Calculated properties

We ran PBEsol on Al4 Cu3 In1 Ni2 (Cm, #8) and found that its density of states N(E) averaged over approximately EF ± 0.4 eV is 0.299 states/eV per atom and its excess enthalpy over a mechanical mixture of Cm Ni2Cu3Al5 and Cm Ni2Cu3In5 is 47.53 meV atom⁻¹.

When the neutral point defect V_Nb (site 1 of 2) in Nb2 S8 Sn1 Zr1 (P3m1, #156) (48 atoms/cell) is calculated with LDA, the density of states N(E) averaged over approximately EF ± 0.4 eV is 0.303 states/eV per atom.

When the neutral point defect Mn_V in Al2 Ir2 Mn2 Ta1 V1 (P-4m2, #115) (32 atoms/cell) is calculated with r2SCAN (remark: doubtful), the density of states N(E) averaged over approximately EF ± 0.4 eV is 0.189 states/eV per atom, the spin polarisation in the vicinity of the Fermi level is 56.62 %, the total spin magnetic moment of the cell is 1.98 μB and the maximum local spin moment is 3.338 μB.

We ran SCAN+rVV10 on the point defect Cr_Ir in D019 MoIr3 (1/18 substitution) and found that its density of states N(E) averaged over approximately EF ± 0.4 eV is 0.515 states/eV per atom.

We ran LDA on Ni2B (I4/mcm) and found that its density of states N(E) averaged over approximately EF ± 0.4 eV is 0.639 states/eV per atom.

When the neutral point defect Si_Co in Al1 Co2 Si1 (Fm-3m, #225) (32 atoms/cell) is calculated with HISS, the density of states N(E) averaged over approximately EF ± 0.4 eV is 0.147 states/eV per atom, the spin polarisation in the vicinity of the Fermi level is 8.40 %, the total spin magnetic moment of the cell is 13.55 μB and the maximum local spin moment is 1.236 μB.

When a neutral Pt vacancy (3-fold site) in Pt2S3 (R-3m) (40-atom cell) is calculated with r2SCAN+rVV10, the density of states N(E) averaged over approximately EF ± 0.4 eV is 0.234 states/eV per atom.

We ran HISS on the point defect Nb_Ta (next to 6 S) in S3 Se1 Ta1 W1 (P1, #1) (1/4 substitution) and found that its density of states N(E) averaged over approximately EF ± 0.4 eV is 0.279 states/eV per atom.

We ran HSE06 on the point defect Au_Si (next to 6 Co and 3 Ti) in Co1 Si1 Ti1 (P-62m, #189) (11.1% Au substitution) (remark: doubtful: the average over energy may be far from the value at the Fermi level itself, and can even change the other way) and found that its density of states N(E) averaged over approximately EF ± 0.4 eV is 0.351 states/eV per atom.

When ZrTi4VN6 (P1) is calculated with r2SCAN+SOC, the density of states N(E) averaged over approximately EF ± 0.4 eV is 0.431 states/eV per atom.

When Al8 Nb1 Pt6 (Cm, #8) (two solute atoms near each other) is calculated with r2SCAN, the density of states N(E) averaged over approximately EF ± 0.4 eV is 0.315 states/eV per atom and the pair interaction energy E_int (negative values indicate attraction) is -0.639 eV.

We ran r2SCAN on the neutral point defect V_Y in Ag6 Mg1 Y1 (C2/m, #12) (32 atoms/cell) and found that its density of states N(E) averaged over approximately EF ± 0.4 eV is 0.374 states/eV per atom.

When the point defect Sc_Ta in C4 Si1 Ta1 Ti6 (P-6m2, #187) (1/4 substitution) is calculated with MS-B86bl, the density of states N(E) averaged over approximately EF ± 0.4 eV is 0.434 states/eV per atom.

We ran r2SCAN+SOC on the neutral point defect V_Mo (site 2 of 2) in Mo2 Nb1 Se2 Te4 (P3m1, #156) (36 atoms/cell) (remark: doubtful: the cells may differ in a second way, such as a distortion that only some of them made, so their differences needn't come from the stated change) and found that its density of states N(E) averaged over approximately EF ± 0.4 eV is 0.489 states/eV per atom.

We ran r2SCAN on the point defect S_B in B2 Ca3 Ge1 Pd9 (P-3m1, #164) (1/4 substitution) and found that its density of states N(E) averaged over approximately EF ± 0.4 eV is 0.311 states/eV per atom.

We ran WC on ZrPd5Ga (P4/mmm) and found that its density of states N(E) averaged over approximately EF ± 0.4 eV is 0.211 states/eV per atom.

When Al1 O6 Si2 (C222, #21) is calculated with BLYP, the density of states N(E) averaged over approximately EF ± 0.4 eV is 0.582 states/eV per atom.

We ran HSE06 on the point defect Sc_Y (next to 1 As, 2 P and 3 Te) in As1 P3 Te4 Y8 (R-3m, #166) (1/16 substitution) and found that its density of states N(E) averaged over approximately EF ± 0.4 eV is 0.307 states/eV per atom.

When Eu substituting for Ba in BaLaTe2 (R3m) (1 in 7) is calculated with r2SCAN+SOC, the density of states N(E) averaged over approximately EF ± 0.4 eV is 0.580 states/eV per atom, the total spin magnetic moment of the cell is 7.449 μB, the maximum local spin moment is 6.590 μB and the maximum absolute local orbital moment is 0.102 μB.

We ran WC on the neutral point defect La_i in Ca1 La2 Te3 (P-3m1, #164) (24 atoms/cell) and found that its density of states N(E) averaged over approximately EF ± 0.4 eV is 0.596 states/eV per atom.

When ScMo3Fe8 (P3m1) is calculated with r2SCAN (remark: doubtful), the density of states N(E) averaged over approximately EF ± 0.4 eV is 0.822 states/eV per atom, the spin polarisation in the vicinity of the Fermi level is 12.17 % and the maximum local spin moment is 2.750 μB.

When the point defect Ti_Zr in C2 N1 Zr6 (P-31m, #162) (1/18 substitution) is calculated with HSE12s (remark: doubtful: the cells may differ in a second way, such as a distortion that only some of them made, so their differences needn't come from the stated change), the density of states N(E) averaged over approximately EF ± 0.4 eV is 0.574 states/eV per atom.

When the neutral point defect H_i in Nb1 V2 (Fd-3m, #227) (24 atoms/cell) is calculated with HSE06, the density of states N(E) averaged over approximately EF ± 0.4 eV is 0.948 states/eV per atom.

We ran r2SCAN on the point defect Si_P in Ba1 O8 P2 Sc1 (P-3m1, #164) (1/6 substitution) and found that its density of states N(E) averaged over approximately EF ± 0.4 eV is 0.703 states/eV per atom.

We ran rVV10 on the point defect Cl_S (next to 1 Mo and 2 Ti) in Mo3 S2 Se6 Ti1 (Cm, #8) (1/4 substitution) and found that its density of states N(E) averaged over approximately EF ± 0.4 eV is 0.319 states/eV per atom.

We ran r2SCAN on La3FeGa3Ge2 (P31m) and found that its density of states N(E) averaged over approximately EF ± 0.4 eV is 0.453 states/eV per atom.

When a neutral Ga vacancy in BaPd3Ga4 (P4/mmm) (32-atom cell) is calculated with HISS, the density of states N(E) averaged over approximately EF ± 0.4 eV is 0.345 states/eV per atom.

We ran r2SCAN on Sc substituting for Ta (site 3 of 3) in Ta5Ru3 (P4/mmm) (1 in 20) and found that its density of states N(E) averaged over approximately EF ± 0.4 eV is 0.830 states/eV per atom.

We ran SCAN on Mn6 Mo1 Si3 W2 (C2/m, #12) and found that its density of states N(E) averaged over approximately EF ± 0.4 eV is 0.433 states/eV per atom.

We ran rev-vdW-DF2 on Ba1 Ge1 Pd3 (Imma, #74) and found that its density of states N(E) averaged over approximately EF ± 0.4 eV is 0.416 states/eV per atom.

We ran r2SCAN on As1 Cr1 Hf1 (P31m, #157) and found that its density of states N(E) averaged over approximately EF ± 0.4 eV is 0.747 states/eV per atom.

When Ge4 Ni1 Pd1 Ru2 (Pm, #6) is calculated with GAM, the density of states N(E) averaged over approximately EF ± 0.4 eV is 0.401 states/eV per atom.